DFT results

formula, symmetry, system, method, calculated energy band gap [eV], experiment
Cd2HgZnS4, "Cm, #8", -, hybrid DFT (HSE06), 1.7, -
In3S4, Cmmm, -1% uniaxial strain along [010], vdW-DF-cx, 0.0, -
Ti4SnSe6Te4, P3m1, on the lattice of Hf4SnSe6Te4, SG4, 0.0, -
HfSnSe2Te2, "Cm, #8", keeping the HfTiSe2Te2 lattice, HSE06+D3(BJ), 0.0, -
C32H16B2Co2O8, "P-1, #2", "uniaxially strained by +3.6% along [100], zero transverse strain", optB86b-vdW, 1.6, -
MoSe2, C2/m, +0.75% biaxial strain in the (100) plane, HISS, 0.0, "unstrained MoSe2 (2H, P63/mmc): band gap 1.1 eV (bulk, indirect)"
Hg3ZnS2Te2, "P3m1, #156", biaxially strained by +2.4% in the (0001) plane, DFT (LDA), 0.0, -
HfPtSe3Te, "Cm, #8", under 1.5 GPa, hybrid DFT (HSE06), 0.0, -